Computed values

DFT-r2SCAN run on amorphous InGaZnO4 (cooled at 3 K/ps), Zn atom (bonded to 3 O; to 4 O without the defect; 1.75 Å from the defect) at an O vacancy (charge 0; the missing O was bonded to 3 In and 1 Zn; nearest metals Zn at 1.7 Å, In at 1.8 Å, In at 2.6 Å, In at 3.1 Å and In at 3.3 Å) (remark: such values missed their lab check; a learned potential made the glass) finished: ⁶⁷Zn quadrupole coupling constant (C_Q) = -19.9 MHz, η (EFG) = 0.83